Computed values

Q: What does r²SCAN give for cesium sodium arsenide (Cs$_2$NaAs) (P6$_3$/mmc, no. 194)?
A: The electron effective mass is 0.18 m0.